C<sub>17</sub>H<sub>16</sub>N<sub>2</sub>S (P-1, No. 2); r2SCAN+rVV10; hole effective mass along a direction 14° from [01−1]: 1.9 m_0; hole effective mass along a direction 13° from [011]: 14 m_0
FeSc<sub>7</sub>Br<sub>12</sub> (R-3, No. 148); r2SCAN+rVV10; Fe 3d orbital occupancy per atom: 7.0; DOS-weighted average of E − E<sub>VBM</sub> over occupied Fe 3d states: -1.58 eV; Sc 3d orbital occupancy per atom: 1.8; DOS-weighted average of E − E<sub>VBM</sub> over occupied Sc 3d states: -2.74 eV; Br 4p orbital occupancy per atom: 5.4; DOS-weighted average of E − E<sub>VBM</sub> over occupied Br 4p states: -4.99 eV